r2SCAN gives TbRh3C (space group Pm-3m) a states at the Fermi level of 0.10 per eV per atom.
r2SCAN+U predicts that NaFePO4 (space group Pnma) has an electrons per atom (filled shells, Fe 3d) of 6.2, a band centre from the valence band top (filled shells, Fe 3d) of -3.15 eV, an electrons per atom (filled shells, P 3p) of 1.1, a band centre from the valence band top (filled shells, P 3p) of -6.56 eV, an electrons per atom (filled shells, O 2p) of 5.1 and a band centre from the valence band top (filled shells, O 2p) of -4.30 eV.
r2SCAN+rVV10 predicts that RbNa2NpBr6 (space group R3) has a magnetisation of 0.14 T.
r2SCAN gives PdPtAu2Sn6 (space group P21/c) a mean Bader basin volume (Pd) of 20.3 Å³, a mean Bader basin volume (Pt) of 24.1 Å³, a mean Bader basin volume (Au) of 24.4 Å³ and a mean Bader basin volume (Sn) of 22.5 Å³.
HSE06 gives PtPaO5 (space group C2/c) a computed band gap of 0.00 eV.
r2SCAN gives Ba2Ni2Al (space group C2/c) an interband ε2 (0.5 eV) of 67, an interband ε2 (0.75 eV) of 39, an interband ε2 (1 eV) of 24, an interband ε2 (1.25 eV) of 21, an interband ε2 (1.5 eV) of 20 and an interband ε2 (2 eV) of 15.
r2SCAN gives TlCO3 (space group R-3) a computed least direct gap with spin-orbit coupling of 2.89 eV.
r2SCAN gives Ag2Cr3TaS8 (space group Pmna) an electrons per atom (filled shells, Ag 4d) of 9.7, a band centre from the valence band top (filled shells, Ag 4d) of -3.69 eV, an electrons per atom (filled shells, Cr 3d) of 4.7, a band centre from the valence band top (filled shells, Cr 3d) of -2.42 eV, an electrons per atom (filled shells, Ta 5d) of 3.4 and an electrons per atom (filled shells, S 3p) of 4.7.
r2SCAN predicts that YIrAs (space group I41md) has a states at the Fermi level per eV per atom of its element (Y 4d) of 0.42, a states at the Fermi level per eV per atom of its element (Ir 5d) of 0.42, a states at the Fermi level per eV per atom of its element (As 4s) of 0.022 and a states at the Fermi level per eV per atom of its element (As 4p) of 0.25.
r2SCAN+U predicts that Cu2Fe3V(PO4)6 (space group P1) has an elastic constant (C44) of 58.6 GPa, an elastic constant (C55) of 50.4 GPa, an elastic constant (C66) of 53.8 GPa, an elastic constant (C14) of 3.7 GPa, an elastic constant (C15) of 4.6 GPa and an elastic constant (C16) of -0.2 GPa.
r2SCAN+rVV10 predicts that Sr2IrN (space group P4/mmm) has a unscreened plasma energy of free electrons of 4.22 eV, a least unscreened plasma energy over polarisations of 1.89 eV, a lowest plasmon of 9.13 eV, an interband onset of 0.34 eV, a sunlight absorbed by an opaque piece of 51 % and a daylight through a 10 nm film of 46 %.
r2SCAN predicts that CaLaCu4 (space group Immm) has a reflectance (450 nm) of 48 %, a reflectance (550 nm) of 49 %, a reflectance (633 nm) of 66 % and a reflectance (650 nm) of 67 %.